r2SCAN+rVV10 predicts that ZrCl4 adsorbed on diamond(100)-(2×1), with one H on each dimer atom (coverage 0.99 per nm², intact) has a shortest nonbonded distance from adsorbate Zr to surface H of 3.44 Å and a largest change in Zr-Cl bond length on adsorption of 0.005 Å. r2SCAN+rVV10 gives Zr(NMe2)4 adsorbed on Si0.5Ge0.5(100)-(2×1), with one H on each dimer atom (adsorbed without dissociation, 0.82/nm²) (remark: one random arrangement of the alloy) a shortest nonbonded distance from adsorbate Zr to surface H of 3.17 Å and a largest change in Zr-N bond length on adsorption of 0.012 Å.